Simulation summary

| Compound | Space group | Case | Functional | Remark | Result |
|---|---|---|---|---|---|
| zinc-blende gallium(III) phosphide | F-43m, #216 | gallium vacancy neighboring silicon on the gallium site (V_{Ga}–Si_{Ga}), ground-state configuration in each charge state | HSE | the spin is unsure; it may have changed its form; not checked against measurements | (0/-1) transition level above the valence band maximum under -2% biaxial (001) in-plane strain, for the lowest-energy orientation 0.481 eV |
| B3 aluminum arsenide | - | arsenic vacancy neighboring silicon on the aluminum site (V_{As}–Si_{Al}), ground-state configuration in each charge state | HSE | the pair may not be bound; it may have changed its form; not checked against measurements | (+2/0) transition level above the valence band maximum under -2% biaxial (001) in-plane strain, for the lowest-energy orientation 0.578 eV; (+2/0) charge transition level above the VBM at -1% strain under uniaxial stress along [110], most favorable defect orientation 0.779 eV |
| 3C-silicon carbide | - | scandium on the silicon site (Sc_{Si}), ground-state configuration in each charge state | HSE | the spin is unsure; a charge isn't stable at this strain; not checked against measurements | (+1/0) transition level above the valence band maximum under -2% biaxial (001) in-plane strain, for the lowest-energy orientation -0.001 eV; (+1/0) transition level above the valence band maximum under +2% biaxial (001) in-plane strain, for the lowest-energy orientation -0.085 eV; (+1/0) charge transition level above the VBM at -1% strain under uniaxial stress along [110], most favorable defect orientation -0.016 eV |